| Crystal | Symmetry | Method | Remark | Formation energy [eV per atom] |
|---|---|---|---|---|
| cubic RuAuP | F-43m | PET-OMat-S (machine-learned potential) | - | 0.05 |
| monoclinic ordered Sr1.5Ca1.5Si5 | C2 | PBEsol | - | -0.42 |
| monoclinic Ta5W3N6 | C2/m | r2SCAN | - | -0.71 |
| monoclinic PdSBr | C2/m | LAK | doubtful: it includes the strain energy of another functional's geometry | -0.53 |
| tetragonal Cr2Rh3 | I4/mmm | PET-OMat-S (machine-learned potential) | - | 0.09 |
| triclinic C6H17PN2O5 | P-1 | PBEsol+D3(BJ) | doubtful: it includes the strain energy of another functional's geometry | -0.65 |
| rhombohedral PtNi2In4 | R-3m | PBEsol | - | -0.18 |
| Sn5C3Si2 | Imm2 | r2SCAN | - | 0.95 |
| B8N3As4Sb | P3m1 | PBEsol | - | 0.29 |
| cubic BeZn3S4 | P-43m | r2SCAN | - | -1.03 |
| TaNi | Pnma | r2SCAN+rVV10 | - | -0.18 |
| tetragonal SrMg2InGe | I4mm | HSE06 | doubtful: it includes the strain energy of another functional's geometry | -0.43 |
| tetragonal Mg2ScCd | I4/mmm | PET-OMat-S (machine-learned potential) | - | -0.14 |
| rhombohedral NaLaTl2I6 | R3 | optPBE-vdW | - | -1.44 |
| Ni4SnSi3 | Cmm2 | MACE-MPA-0 (machine-learned potential) | doubtful: it relaxed to a cell whose proportions differ from the given one's by over 8% | -0.23 |
| HgPbSe2 | P-4m2 | r2SCAN+rVV10 | - | -0.26 |
| hexagonal PuOs2 | P63/mmc | PBEsol | - | -0.18 |
| monoclinic C26H12Cl4GaS14 | P21/m | r2SCAN+D3(BJ) | - | -0.06 |
| orthorhombic ordered In0.5Al0.5Sb0.5As0.5 | Pmm2 | HSE06 | doubtful: it includes the strain energy of another functional's geometry | -0.34 |
| tetragonal BaCdAsF | P4/nmm | r2SCAN | - | -2.10 |
| tetragonal AgSc2CSn | P4/mmm | PBEsol | - | -0.39 |
| tetragonal CdIn2GeAs4 | I-42m | r2SCAN | - | -0.27 |
| tetragonal MnRu5Ga4 | P4/mmm | r2SCAN | - | -0.31 |
| tetragonal Hf2MoPt | P4/mmm | r2SCAN | - | -0.67 |